r²SCAN run on low-density a-InGaZnO₄ model with ρ = 4.75 g·cm⁻³, Zn atom (bonded to 4 O; 3.24 Å from the defect) at interstitial H (charge -1; as a hydroxyl; nearest metals Zn at 2.5 Å, Zn at 2.5 Å, Zn at 3.2 Å, Ga at 3.6 Å and In at 3.6 Å) (remark: such values missed their lab check; a learned potential made the glass; metals trap two of the electrons, and in HSE06 such forms are almost never as stable as charge +1) finished: ⁶⁷Zn NMR quadrupolar coupling parameter C_Q = 23.5 MHz, electric-field-gradient (EFG) asymmetry η = 0.79